First-principles data

DD-r²SCAN predicts that the W$_{\mathrm{Hf}}$-H$_{\mathrm{i}}$ complex in HZO in Pc, No. 7 (net spin 2 μB at charge +1 and 1 μB at charge 0, in a metastable form at charge +1) (remark: a lower electronic state was found; one vibration describes it poorly; the host also self-traps holes; from an extrapolated curve; such barriers missed their lab check, and real ones can be far lower) has a Marcus-theory energy barrier to hole capture, initial charge 0 of 0.17 eV. HISS gives V$_{\mathrm{Zn}}$ in zinc selenide (net spin 0 μB at charge 0 and 1 μB at charge -1, in a metastable form at charge -1) (remark: one vibration describes it poorly; from an extrapolated curve; such barriers missed their lab check, and real ones can be far lower) a Marcus barrier for electron capture in charge state 0 of 0.01 eV, an E$_{b}$,p (classical, CC diagram, q = -1 before capture) of 0.39 eV and a Marcus-theory energy barrier to hole capture, initial charge -1 of 0.13 eV.